SrMg2Ir2 (I4/mmm), (100) surface, 10.9 Å film by HSE06 -> work function 3.77 eV